DFT results

harmonic transition-state theory on RPBE//rev-vdW-DF2 run on the reaction HCOOH* → HCO* + OH* on Ru(0001) precovered with 3.1 Me-amd per nm², 1.59 nm² cell, Me-amd: N,N'-dimethylacetamidinate (remark: an adsorbed state may be short-lived) finished: log10 of the backward rate constant in site⁻¹ s⁻¹ at 300 °C and unit coverages = 4.7
harmonic transition-state theory on r2SCAN+rVV10//rev-vdW-DF2 run on *CH2CH(CH2)NC(CH2)NC(CH2)CH2 decomposition to *CH2C(CH2)NC(CH2)N + *CH2CHCH2 over the Ni/Si-terminated (010) facet of NiSi (lattice constants b < a < c) (remark: the same calculation in rev-vdW-DF2 missed its lab check on barriers; the surface itself rearranges) finished: log10 of the backward rate constant in site⁻¹ s⁻¹ at 300 °C and unit coverages = 4.9
harmonic transition-state theory on optB88-vdW//rev-vdW-DF2 run on BH2OC(CF3)(CHC(CF3)(O))* → BHOC(CF3)(CHC(CF3)(O))* + H* on Ir(100) (remark: the same calculation in rev-vdW-DF2 missed its lab check on barriers) finished: log10 of the backward rate constant in site⁻¹ s⁻¹ at 300 °C and unit coverages = 0.3, log10 of the reactive uptake coefficient per gas-surface collision at T = 300 °C = 0.0